Computed values

Compound & Space group & System & Method & Remark & Result \\
\hline
monoclinic HfO2 & P2_1/c, no. 14 & nitrogen-on-oxygen substitution adjacent to a lithium interstitial (N_O–Li_i), energetically preferred configuration in each charge state & HSE06 hybrid DFT & the pair may not be bound; not checked against measurements & E_f(strained) − E_f(unstrained) for q = +2 at EF = E_VBM, hydrostatic ΔV/V0 = -1.5% 108 meV; E_f(strained) − E_f(unstrained) for q = +2 at EF = E_VBM, hydrostatic ΔV/V0 = +1.5% -126 meV; E_form(ε_biax = -2%) − E_form(ε_biax = 0), (001) plane, q = +2, EF = EV 13 meV; change in defect formation energy at -1% strain under uniaxial stress along [100], charge state +2, Fermi level at the VBM -12 meV; change in defect formation energy at +1% strain under uniaxial stress along [100], charge state +2, Fermi level at the VBM 8 meV \\
elementary step HCO* + * → CH* + O* on CoSi2(111) with Si termination & - & - & rev-vdW-DF2 & this method missed its lab check & activation energy from the adsorbed reactant 1.02 eV \\
4H-SiC & - & interstitial carbon adjacent to a nitrogen interstitial (C_i–N_i), 4H polytype, charge 0, spin 1/2, about C1 symmetry, nucleus: C with 1 N at 1.43 Å, 1 C at 1.50 Å and 2 Si at 1.84 to 1.85 Å, 1.5 Å from the atom with the most spin & r2SCAN on HSE06 geometries & this charge is never the stable one; in a test radical the isotropic part was over 25% off the all-electron value & ¹³C Fermi contact term a -14.5 MHz; ¹³C anisotropic hyperfine parameter b (A∥ = a + 2b) 5.32 MHz \\
clean Cu(111) vs. a-Si3N4, σ(NH2) = 4.3 nm⁻², σ(NH) = 4.3 nm⁻² & - & initial uptake of tetrakis(tert-butoxo)hafnium after the inhibitor pyridine (100 Pa; a layer with a one-molecule gap in each cell wherever it stays), under 10 Pa of precursor & transition-state theory on r2SCAN+rVV10 (no better than guessing on published processes) & this method missed its lab check on sticking probabilities; first steps on ideal surfaces, not a film's selectivity; one patch of a glass that a learned potential made; the limits are for a further step that takes 1 s or no time; the slab has a lower form; this approach missed its lab check on selectivity; uptake on Cu(111) is rough & lower bound on the base-10 logarithm of the uptake rate on Cu(111) relative to Si3N4 at 350 °C -1.1; upper limit of the common logarithm of the uptake rate on Cu(111) divided by that on Si3N4, 350 °C 2.6 \\
gas-phase reaction Mo(NEtMe)6 + NH3 → Mo(NH2)(NEtMe)5 + HNEtMe & - & - & transition-state theory on ωB97M(2)//PBE0-D3(BJ) & not checked against measurements; the barrier from the reactants' complex may be much higher & lg(k′/s⁻¹) at 200 °C and 100 Pa coreactant partial pressure, pseudo-first-order -28.8; lg(k′/s⁻¹) at 300 °C and 100 Pa coreactant partial pressure, pseudo-first-order -23.6; lg(k′/s⁻¹) at 400 °C and 100 Pa coreactant partial pressure, pseudo-first-order -19.9 \\
Ta substituting for Hf at the 180° domain wall on (010) in ferroelectric orthorhombic (Pca2_1) HfO2 & - & wall without tetragonal-mode reversal or polar-layer shift, moving with O kept inside its cation tetrahedron, one q = +1 defect per 53 Å² of wall, located at (0, 0, 0) in the non-polar parent cell & HSE06 on r2SCAN+rVV10 geometries & not checked against measurements & intrinsic domain-wall motion barrier (no defect) for the same wall area 0.254 eV \\
bare Cu(111) slab & - & butanethiol adsorbed, A = 0.88 nm², P = 10 Pa & transition-state theory on r2SCAN+rVV10 & - & log10 of the equilibrium site occupancy (fraction of sites) by the intact molecule at 250 °C, neglecting reactions -2.7 \\
bare Mo(110) & - & ordered monolayer of the thiol C12H23F3S (R-SH → RS* + ½ H2, R = 12,12,12-trifluorododecyl), 3.58 molecules per nm², 1 per cell & rev-vdW-DF2 & this kind of calculation missed its lab check; such tilts were far too large & chain tilt with respect to the substrate normal 49 degrees \\
YBr + Br⁻ channel of DEA to gaseous YBr2 & - & - & CCSD(T)//ωB97X-D3(BJ) & not checked against measurements & thermodynamic threshold energy at 0 K 0.92 eV \\
Pt at the coincidence interface of Cu(111) with bcc Ta(110) & - & most stable site, one solute atom per 0.78 nm², matched at 14:10 surface cells, rotated by 10.2°, Ta strained by 3.1% and -2.7% & r2SCAN meta-GGA & an idealized interface, with no sites tried inside the Ta & d_min(Pt-Cu) at the Pt solute 2.55 Å; d_min(Pt-Ta) at the Pt solute 2.61 Å; Pt solute charge from Bader analysis -1.10 e; platinum solute atomic volume from Voronoi analysis 13.8 Å3 \\
amorphous gallium zinc oxide with an atomic Ga:Zn ratio of 5:1 & - & O atom (bonded to 2 Ga and 1 Zn; 2.97 Å from the defect) at interstitial H (charge +1; as a hydroxyl; nearest metals Ga at 2.5 Å, Ga at 2.5 Å, Zn at 2.6 Å, Zn at 2.9 Å and Ga at 3.1 Å) & HSE06 on r2SCAN geometries & such values missed their lab check; a learned potential made the glass & ¹⁷O quadrupolar coupling constant C_Q 4.83 MHz \\
C2H2 adsorbed on Ir(111) precovered with 7.8 CH per nm² & - & 1.03 nm² cell & rev-vdW-DF2 & this method missed its lab check on clean surfaces & adsorption energy E_ads (negative = bound) -2.29 eV; shift in adsorption energy vs. the clean surface (positive if weaker) 0.77 eV \\
gas-phase dissociation SiH3(NEt2) → SiH3 + NEt2 & - & - & PBE0-D3(BJ)//ωB97X-D3(BJ) & not checked against measurements & energy required to break the bond at T = 0 K 3.54 eV \\
amorphous gallium zinc oxide with an atomic Ga:Zn ratio of 1:1 & - & Zn atom (with a share of the trapped electrons; neighbours O at 1.99 and 2.01 Å; nearest metal Ga at 2.41 Å; 2.21 Å from the defect) at an O vacancy holding one H (charge -1; as H on metal; the missing O was bonded to 2 Ga and 2 Zn; nearest metals Zn at 1.9 Å, Ga at 2.1 Å, Ga at 2.1 Å, Zn at 2.2 Å and Zn at 3.2 Å) & HSE06 ΔSCF on r2SCAN geometries & not checked against measurements; a learned potential made the glass; metals trap two of the electrons, and in HSE06 such forms are almost never as stable as charge +1; without the cell's charged background, about 0.2 eV higher per unit of positive charge & ΔEB(Zn 2p) with respect to the pristine-film Zn average 0.21 eV \\
gaseous (CH3)2NNH2 & - & 10 Pa in N2 carrier gas at 100 Pa & unimolecular rate theory on ωB97M(2)//PBE0-D3(BJ) & the same calculation in ωB97M-V missed its lab check on main-group rates & log₁₀ k_uni,tot (s⁻¹), upper bound for one-step decomposition at T = 100 °C -18.0; log₁₀ k_uni,tot (s⁻¹), upper bound for one-step decomposition at T = 200 °C -10.2; log₁₀ k_uni,tot (s⁻¹), upper bound for one-step decomposition at T = 300 °C -5.3; log₁₀ k_uni,tot (s⁻¹), upper bound for one-step decomposition at T = 400 °C -2.0; temperature at which the upper bound on the total single-step unimolecular decomposition rate constant reaches 0.01 s⁻¹ 400 °C \\
the second intermediate in the aqueous cleavage of the Si-N bond of Si(NHSiH3)(OH)2-NHSiH3 (a cluster model of silicon nitride) by water & - & 3 further explicit waters, in pure water, associative path; at this point: adduct & ωB97M-V/SMD//B3LYP-D4 & - & Wiberg bond order (WBO) of the silicon–nitrogen bond to the leaving group 0.36; q_IAO(central Si) 1.81 e; IAO charge on the leaving N -0.93 e \\
gas-phase reaction GaMe3 + HF → GaMe2F + CH4 & - & - & ωB97M-V//PBE0-D3(BJ) & not checked against measurements; the barrier from the reactants' complex may be much higher & ΔH^‡ at 298 K for one step, referenced to isolated reactants 13.3 kJ mol⁻¹; single-step activation free energy from separated reactants at 298 K and 1 bar 54 kJ mol⁻¹; single-step activation free energy from separated reactants at 500 K and 1 bar 82 kJ mol⁻¹; single-step activation free energy from separated reactants at 700 K and 1 bar 111 kJ mol⁻¹ \\
amorphous In-Ga oxide (In:Ga = 1:5) & - & In atom (neighbours O at 2.08, 2.11, 2.18, 2.18 and 2.35 Å; H at 2.00 Å; nearest metal Ga at 3.08 Å; 2.0 Å from the defect) at an O vacancy holding two H (charge +1; as two H on metals; the missing O was bonded to 1 In and 3 Ga; nearest metals Ga at 2.1 Å, Ga at 2.3 Å, In at 2.3 Å, Ga at 2.9 Å and In at 3.6 Å) & r2SCAN meta-GGA & a learned potential made the glass; the structure isn't a minimum in HSE06; this form is never the stable one in HSE06 & spin-up minus spin-down s-electron count in the atomic PAW sphere 0.001 electrons; p-projected spin density integrated over the atomic PAW sphere 0.000 electrons; d-projected spin population within the atomic PAW sphere 0.001 electrons \\
monoclinic-phase HfO2(010) capacitor with W(110) electrodes and 5.6 excess O atoms per nm² & - & model's only O atom bonded to three W and two Hf in the monoclinic HfO2(010) in a stack & PBEsol on r2SCAN geometries & atoms' shifts narrowly missed their lab check; one small model of the interface; the shift's zero is unsure by a few tenths of an eV & initial-state O 1s binding-energy shift (relative to the mean line 3 to 5.5 Å from the metal in the monoclinic HfO2(010)) 1.12 eV \\
HfSi2 & Cmcm, no. 63 & Hf–vacancy pair on the Si sublattice & RPBE + transition-state theory with r2SCAN vibrations & the same calculation in r2SCAN missed its lab check on diffusion in compounds & base-10 logarithm of the b-axis defect diffusivity in cm²/s at 300 °C -19.9 \\
otherwise Cl-covered Si(001)-2×1 & - & reaction SiHCl3(g) → SiHCl2* + Cl* (dissociative adsorption) at the two atoms of one dimer (bare Si and bare Si), 2.36 nm² cell & transition-state theory on HSE06-D3(BJ)//r2SCAN+rVV10 with a ωB97M-V cluster correction & r2SCAN+rVV10 missed its lab check on barriers & log10 of the number of barrier crossings per second per free site from the gas at 1 Torr, 400 °C 3.0; log10 of the number of barrier crossings per second per free site from the gas at 1 Torr, 600 °C 2.6; log10 of the number of barrier crossings per second per free site from the gas at 1 Torr, 800 °C 2.4; log10 of the number of barrier crossings per second per free site from the gas at 1 Torr, 1000 °C 2.3; log10 k (s⁻¹) for barrier crossing from the adsorbed state, 400 °C 9.1; log10 k (s⁻¹) for barrier crossing from the adsorbed state, 600 °C 9.8 \\
pre-reactive complex in the gas-phase reaction of MoO2Br2 with C6H5OH to give MoO2(OC6H5)Br and HBr & - & singlet; second reactant: a molecular model of a phenolic hydroxyl; surface modeled: an oxidised carbon mask, or a resist & PBE0-D3(BJ)//ωB97X-D3(BJ) & not checked against measurements & enthalpy relative to the separated reactants at 298 K -27.1 kJ mol⁻¹ \\
gaseous OF2 & - & name: oxygen difluoride & PBE0-D3(BJ)//ωB97X-D3(BJ) & - & first adiabatic ionization energy 12.80 eV \\
La,Ce-codoped polar orthorhombic (Pca2_1) Hf0.5Zr0.5O2 with La on 12.5% and Ce on 6.25% of the cation sites and compensating vacancies on 3.12% of the O sites & - & no applied stress, random alloy modelled by one Hf13Zr13La4Ce2O62 SQS, single-domain, axis convention: 1 the longest axis, 3 parallel to P on the fluorite-referenced branch & HSE06 hybrid DFT & not checked against measurements; the polar phase is strongly distorted & second-order elastic constant C11 309 GPa; second-order elastic constant C22 371 GPa; second-order elastic constant C33 369 GPa; second-order elastic constant C23 129 GPa; second-order elastic constant C13 101 GPa; second-order elastic constant C12 116 GPa \\
F-43m SiGe containing 2.2×10²⁰ cm⁻³ of Bi_Ge defects (0.926% of Ge sites) & - & ordered alloy, periodic dopants in charge state q = 0, undoped lattice parameters from r2SCAN, w/o SOC & LAK on r2SCAN geometries & the same calculation in HSE06 missed its lab check & m*e,opt of the undoped host in the RBA at matched carrier density 0.319 m₀; unscreened free-carrier plasma energy from rigid filling of the undoped host's conduction bands to the same electron concentration 0.968 eV \\
SiMe3(NMe2) adsorbed on α-cristobalite SiO2(101) with 4.9 Si-CH3 per nm² & - & coverage 0.61 per nm², intact & HSE06-D3//r2SCAN+rVV10 & not checked against measurements & adsorption energy (negative if bound) -0.50 eV \\
amorphous oxide with a metal composition of In:Ga:Zn = 2:1:1 & - & O atom (bonded to 2 In and 1 Zn; 3.14 Å from the defect) at an O vacancy (charge 0; the missing O was bonded to 2 Ga and 1 Zn; nearest metals Ga at 1.4 Å, Ga at 1.5 Å, Zn at 2.1 Å, Ga at 2.8 Å and Ga at 3.7 Å) & HSE06 on r2SCAN geometries & such values missed their lab check; a learned potential made the glass & ¹⁷O quadrupolar coupling constant C_Q 4.80 MHz \\
TiNiSi-type LaPtSn & - & after r2SCAN structural relaxation, unit cell with b < a < c & r2SCAN+SOC + Boltzmann transport with a constant mean free path & not checked against measurements & relative resistivity change in a transverse magnetic field (orbital effect, averaged over three axes, B times mean free path of 100 T nm) 3.2 %; relative resistivity change in a transverse magnetic field (orbital effect, averaged over three axes, B times mean free path of 1000 T nm) 76 %; orbital magnetoresistance with field parallel to current (average of three axes, B times mean free path = 100 T nm) 0.98 %; orbital magnetoresistance with field parallel to current (average of three axes, B times mean free path = 1000 T nm) 14 % \\
gas-phase TS for protolytic formation of ZnClI from ZnCl2 and HI with release of HCl & - & singlet pathway & ωB97X-D3(BJ) & - & breaking zinc–chlorine bond distance 2.26 Å; bond order (Mayer) of the Zn–Cl bond undergoing cleavage 0.70; breaking hydrogen–iodine bond distance 1.81 Å; bond order (Mayer) of the H–I bond undergoing cleavage 0.60; Zn···I separation in the nascent bond 2.64 Å; Mayer's bond order for the nascent zinc-iodine bond 0.61 \\
Rh(111) (clean surface) & - & surface Rh atom (bonded to 9 Rh, and to C of the adsorbate; 0.1 Å above the adsorbate-free surface's top heavy atom; one of 2 alike) beside intact adsorbed CH2, adsorption density 1.01 nm⁻² & r2SCAN on r2SCAN+rVV10 geometries & at best metastable, as a reacted form is lower & Rh Bader charge (ground state) 0.06 e; net Bader charge of the core-ionized rhodium atom, core-hole charge included -0.07 e \\
acetone adsorbed on bare W(110) & - & coverage 0.88 per nm², intact & r2SCAN+rVV10 & this method missed its lab check & adsorption energy (negative if bound) -2.24 eV \\
TiN (100), bare & - & reaction Ru(tmm)(CO)3 → Ru(tmm)(CO)2* + CO* (Ru(tmm)(CO)3 = tricarbonyl(trimethylenemethane)ruthenium) at a full inhibitor layer of pyridine (bound by pyridine → C5H4N* + ½ H2; 4.5 per nm²), A = 1.78 nm², P = 10 Pa & transition-state theory on rev-vdW-DF2//r2SCAN+rVV10 & not checked against measurements; an unconfirmed saddle; its electronic state is in doubt; the top may be a constrained point on the way into the layer; with estimated vibrations & Arrhenius parameter Ea for the rate constant from the adsorbed state at 250 °C 1.72 eV; lg(k/s⁻¹) for the reaction starting from the adsorbed state, 250 °C -5.3; log10 of the reverse rate constant in s⁻¹ at 250 °C 7.7; log10 of the forward turnover frequency in s⁻¹ at 250 °C, neglecting the reverse reaction -16.5 \\